formula  case  theory  remark  ΔEIS vs. DB⁰ + H2S(g) [eV]  energy change from the isolated neutral dangling bond and gaseous H2S to the final state [eV]
Ge2O≡Si• center near the interface of HfO2/SiO2 with Si0.75Ge0.25(001) coherently strained to Si  0.4 Å into the Si0.75Ge0.25 from interface 4, the lower (001) face of Si0.75Ge0.25 against SiO2, total charge 0, reaction: among the atoms of Si• + H2S, a step that breaks Hf-S and forms Si-S and Hf-H  HSE06  one path at one site in one model; not checked against measurements  -0.32  0.14
Si dangling bond back-bonded to two Si and one O near the interface of the HfO2/SiO2/Si(001) stack  0.6 Å into the Si from interface 1, the upper (001) face of Si against SiO2, total charge 0, reaction: Si• + H2S → Si-SH + H  LC-ωPBE  one path at one site in one model; the released atom ends up bonded, not free; not checked against measurements  0.98  -0.13